GaAl5Ni2Ru4 in #139 / r2SCAN meta-GGA / transverse speed of sound in a polycrystal 3.791 km/s / elastic Debye temperature 535.8 K
Sc2YLa5O12 in #1 / GGA-PBEsol / transverse speed of sound in a polycrystal 2.896 km/s / elastic Debye temperature 386.4 K
VTiSi2C4 in #6 / PET-MAD-S 1.6 (machine-learned potential) / transverse speed of sound in a polycrystal 5.171 km/s / elastic Debye temperature 765.8 K
BeCd2MgSe4 in #6 / GGA-PBEsol / transverse speed of sound in a polycrystal 1.964 km/s / elastic Debye temperature 226.1 K